compound & case & functional & remark & result \\
\hline
amorphous WO3 with 4.1 OH per nm² (a model of tungsten's native oxide) & reaction O-H* + Hf(MeCp)2Me(OMe) → O-Hf(MeCp)2Me* + MeOH (Hf(MeCp)2Me(OMe) = methoxo(methyl)bis(methylcyclopentadienyl)hafnium), 1.46 nm² cell, gas at 10 Pa & transition-state theory on r²SCAN+rVV10 & this method missed its lab check on sticking probabilities; an upper limit; no saddle was found; one patch of a glass that a learned potential made & base-10 logarithm of the per-site net rate in s⁻¹ at 150 °C, assuming no competing reactions 4.1; base-10 logarithm of the per-site net rate in s⁻¹ at 250 °C, assuming no competing reactions 4.1; base-10 logarithm of the per-site net rate in s⁻¹ at 350 °C, assuming no competing reactions 4.0; base-10 logarithm of the per-site net rate in s⁻¹ at 450 °C, assuming no competing reactions 4.0 \\
zinc-blende ZnS(110), with one H2S for each top Zn, a third of them split into SH and H & Si atom (in C3H9Si; bonded to 3 C, and to S of the surface) of the adsorbed product of the step S-H* + SiMe3(NMe2) → S-SiMe3* + HNMe2, coverage 0.82 per nm² & HSE06 ΔSCF on r²SCAN+rVV10 geometries & its lab check passed, but had no case like this; the surface is metastable, as it has a lower form; the product may have lower forms & Si 2p3/2 XPS peak position on a binding-energy scale zeroed at the adsorbate-free surface's vacuum level and calibrated with one measured line 105.94 eV \\
amorphous Ga2O3 & Ga atom (bonded to 5 O; 3.23 Å from the defect) at interstitial H (charge -1; as H on metal; nearest metals Ga at 1.5 Å, Ga at 2.9 Å, Ga at 2.9 Å, Ga at 3.0 Å and Ga at 3.0 Å) & HSE06 on r²SCAN geometries & such values missed their lab check; a learned potential made the glass; usually not the lowest form at this charge; includes a lasting rearrangement of the glass & C_Q (e²qQ/h) of ⁷¹Ga 16.2 MHz \\
isolated slab with 6 metal-atom layers built from bulk antipolar Pbca ZrO2 in the (100) orientation & hkl in the 10.1 × 5.3 × 5.1 Å cell setting, 2 H2O/27 Å² adsorbed on each face & one-shot HSE06 on r²SCAN+rVV10 orbitals and geometries & not checked against measurements; sensitive to the arrangement of H & change in ionization potential relative to the bare film (from the bulk VBM, averaged over both surfaces) -0.44 eV \\
unimolecular gas-phase decomposition of C2HF5 to CF3 + CHF2 & parent molecule: pentafluoroethane & r²SCAN-D4//ωB97X-D3(BJ) & not checked against measurements & BDE(0 K) 3.72 eV \\
BMe3 adsorbed on α-cristobalite SiO2(101) with 4.9 single silanols per nm² & molecular adsorption, coverage 0.61 nm⁻² & r²SCAN+rVV10 & - & smallest interatomic distance between non-bonded adsorbate B and surface O atoms 2.52 Å; largest B-C bond length change upon adsorption 0.012 Å \\
bare W(100) & one impact of a neutral 25 eV He atom, incident along the normal, on a line that passes 1.29 Å from W at the top and 1.64 Å from W at the top, slab at 0 K & r²SCAN molecular dynamics & not checked against measurements; one trajectory, not a mean & final translational energy E_f of scattered He 19.85 eV; E_f/Ei of the scattered He 79.4 %; He reflection angle (from the surface normal) 26 deg; He scattering angle on reflection (0 = undeflected) 154 deg \\
amorphous 4:2:3 indium-gallium-zinc oxide & O atom (bonded to 3 In and 1 Zn; 3.35 Å from the defect) at an O vacancy holding two H (charge +2; as one H on metal and a hydroxyl; the missing O was bonded to 3 In; nearest metals In at 2.1 Å, In at 2.5 Å, Zn at 2.8 Å, In at 2.9 Å and Zn at 3.4 Å) & LAK on r²SCAN geometries & such values missed their lab check; a learned potential made the glass & nuclear quadrupole coupling constant C_Q of ¹⁷O 2.92 MHz \\
gaseous SiH(OEt) & name: ethoxohydridosilicon & r²SCAN-D4//ωB97X-D3(BJ) & not checked against measurements & ionization energy without geometry relaxation 8.61 eV; adiabatic ionization energy 8.03 eV; EA_vert 0.41 eV; adiabatic electron affinity (AEA) 0.59 eV; vertical photodetachment energy of the anion 0.70 eV \\
dissociation of [V(H2O)6]³⁺ into [V(OH)(H2O)5]²⁺ and H⁺ in water & - & r²SCAN-D4/SMD//B3LYP-D4 with no outer waters and a literature proton hydration energy & the same calculation in ωB97M-V/SMD missed its lab check; the method's mean absolute error on like measurements is 4.0 log units & acid ionization constant (pK_a) at 25 °C -7.9 \\
CsCl-type RuSi(110) slab with one Hf-for-Si substitution 2.1 Å below its Ru/Si-terminated surface & - & rev-vdW-DF2 & this method missed its lab check on pure metals & reaction energy ΔE for host + Hf(s) → Hf-substituted host + Si(s) -0.55 eV; energy of segregation from the corresponding site 4.2 Å deep to this site (negative if favorable) -0.09 eV \\
germanium (Ge) & Al_{i} center, q = +1, defect density 1×10²⁰ cm⁻³, without phonon-carrier scattering & r²SCAN + T-matrix and Boltzmann transport & this method missed its lab check on dopants that give free carriers & κ_lat at 300 K with boundary scattering (L = 20 nm) 6.32 W m-1 K-1; κ_lat at 300 K with boundary scattering (L = 100 nm) 12.0 W m-1 K-1; κ_lat at 300 K with boundary scattering (L = 1000 nm) 21.4 W m-1 K-1 \\
amorphous 4:1:1 indium-gallium-zinc oxide & In atom (bonded to 5 O and 1 H; to 6 O without the defect; 2.25 Å from the defect) at an O vacancy holding one H (charge +1; as H on metal; the missing O was bonded to 3 In and 1 Ga; nearest metals In at 2.2 Å, In at 2.2 Å, In at 2.3 Å, Ga at 2.4 Å and In at 3.1 Å) & r²SCAN & such values missed their lab check, which had only other elements; a learned potential made the glass; the sign means little, as η is near 1 & ¹¹⁵In NQCC (C_Q) 128 MHz; electric-field-gradient (EFG) asymmetry η 0.98 \\
gas-phase dissociative electron attachment e⁻ + GeH(OMe)3 → GeH(OMe)2 + OCH3⁻ & - & PBE0-D3(BJ)//ωB97X-D3(BJ) & not checked against measurements & thermochemical threshold at 0 K 2.27 eV \\
non-crystalline HfO2 layer over a non-crystalline InGaZn4O7 underlayer & Zn atom (bonded to 5 O at 1.96 to 2.26 Å; 2.2 Å into the amorphous InGaZn4O7 from the interface) in a stack & HSE06 ΔSCF & atoms' shifts narrowly missed their lab check; one small model of the interface & Zn 2p binding energy shift relative to the average inside the amorphous InGaZn4O7 -0.21 eV \\
one Ti atom on free-standing monolayer 1T-PtSe2 with two Se vacancies, one in each face and as close as they can be & - & r²SCAN+rVV10 & this method missed its lab check; a lower state that displaces an atom of the sheet isn't counted & binding strength at the deepest site, measured from the isolated atom (positive if bound) 6.43 eV; formation energy at the most stable site, referenced to bulk Ti -1.56 eV \\
decomposition of CH3NC(CH3)N* to CH3CNCH3* and N* on the Sc/Si-terminated (010) surface of ScSi indexed with c < a < b & - & RPBE//rev-vdW-DF2 & the program warned about an electronic state & barrier height from the adsorbed reactant to the transition state 1.46 eV \\
gas-phase reaction GeH2Me2 → GeHMe2 + H & - & PBE0-D3(BJ) & - & Ge-H bond length to the leaving ligand in the reactant 1.535 Å; Σ(Wiberg-Mayer bond orders) to the leaving ligand 0.95; relaxed force constant of the bond that breaks 260 N/m; Bader charge of the leaving ligand in the reactant -0.37 e; bond snapping energy (electronic, unrelaxed fragments) 361 kJ/mol \\
amorphous In-Ga-Zn oxide (In:Ga:Zn = 1:2:1) & In atom (bonded to 5 O; 3.27 Å from the defect) at an O vacancy holding two H (charge +2; as one H on metal and a hydroxyl; the missing O was bonded to 1 In, 2 Ga and 1 Zn; nearest metals Zn at 1.8 Å, In at 2.0 Å, Ga at 2.4 Å, Ga at 2.8 Å and Ga at 3.2 Å) & HSE06 on r²SCAN geometries & such values missed their lab check, which had only other elements; a learned potential made the glass; includes a lasting rearrangement of the glass & ¹¹⁵In NQCC (C_Q) 174 MHz \\
aqueous cleavage of the Ti-N bond of Ti(OOH)(OH)2-NHTi(OH)3 (a cluster model of titanium nitride in peroxide) by F⁻ & 3 added explicit waters, c(etchant) = 1 mol/L, via initial addition of the new group to the metal & ωB97M-V/SMD//B3LYP-D4 & this method missed its lab check; includes the metal's uptake of water; the metal may hold too few waters; forms with a further bridge, which can be much lower, were left out & free energy of the pre-reaction complex with respect to the isolated reactants at 25 °C 11.6 kJ/mol; ΔG of TS1 for Ti-F bond formation at 25 °C with respect to the separate reactants 33.1 kJ/mol; G_rel of the intermediate after coordination of a new non-water ligand to the metal and before bond cleavage (25 °C, reference: separated reactants) -24.1 kJ/mol; Gibbs free energy of TS2 (Ti–N bond cleavage) relative to the separated reactants at 25 °C 2.8 kJ/mol; Gibbs free energy change from the separated reactants to the product complex at 25 °C -52.8 kJ/mol \\
amorphous InGaZnO4 generated with a cooling rate of 270 K/ps & O atom (bonded to 4 In; to 4 In and 1 Zn without the defect; 3.49 Å from the defect) at interstitial H (charge -1; as H on metal; nearest metals Zn at 1.6 Å, Zn at 1.8 Å, In at 2.7 Å, Zn at 3.2 Å and Zn at 3.6 Å) & r²SCAN & not checked against measurements; a learned potential made the glass; the structure isn't a minimum in HSE06; usually not the lowest form at this charge; without the cell's charged background, about 0.2 eV higher per unit of positive charge; with the core hole its sign may differ & initial-state contribution to the O 1s binding energy shift from the average over O atoms in the defect-free film -0.16 eV; defect-induced initial-state shift in the O 1s binding energy of the same atom -0.37 eV \\
non-crystalline AlN & one Ar atom, TS geometry, diffusion bottleneck of a single cell, ring with 5 Al and 5 N, center 1.34 Å from the nearest atom of the guest-free host, shortest contact d(Ar–Al) = 2.21 Å & r²SCAN+rVV10 & a learned potential made the glass; bonds of the glass change; a lower path may be missing & net Bader charge of the argon atom -0.19 e; maximum atomic displacement of the glass 1.19 Å; distortion energy of the glass matrix 3.52 eV \\
Si3Ge:P (host space group P-4m2, [P] = 3.8×10²⁰ cm⁻³, 3.12% of Ge sites) & ordered alloy, periodically repeated neutral dopants, lattice constants fixed at the undoped r2SCAN values, no SOC & HSE06 on r²SCAN geometries & not checked against measurements & energy of the conduction valley at 0.33 of the way from Γ to Z relative to the band edge (undoped host) 0.180 eV; change on doping in the energy of the conduction valley at 0.33 of the way from Γ to Z relative to the band edge 0.027 eV \\
amorphous In-Ga-Zn oxide (In:Ga:Zn = 1:3:2) & O atom (bonded to 3 Ga; 3.65 Å from the defect) at an O vacancy holding one H (charge -1; as H on metal; the missing O was bonded to 1 In and 2 Ga; nearest metals Ga at 1.5 Å, Ga at 1.7 Å, In at 2.7 Å, Zn at 3.1 Å and In at 3.5 Å) & HSE06 on r²SCAN geometries & such values missed their lab check; a learned potential made the glass; metals trap two of the electrons, and in HSE06 such forms are almost never as stable as charge +1 & nuclear quadrupole coupling constant C_Q of ¹⁷O 5.31 MHz \\